DFT results

r2SCAN run on low-density non-crystalline InGaZnO4 (mass density 5.24 g/cm³), O atom (bonded to 2 In and 2 Ga; to 2 In and 1 Ga without the defect; 2.75 Å from the defect) at an O vacancy holding two H (charge 0; as two H on metals; the missing O was bonded to 1 In, 1 Ga and 1 Zn; nearest metals Ga at 1.7 Å, Zn at 1.8 Å, In at 2.7 Å, Zn at 2.8 Å and In at 3.5 Å) (remark: such values missed their lab check; a learned potential made the glass) finished: ¹⁷O NMR quadrupolar coupling parameter C_Q = 2.32 MHz, asymmetry parameter of the nuclear quadrupole interaction = 0.78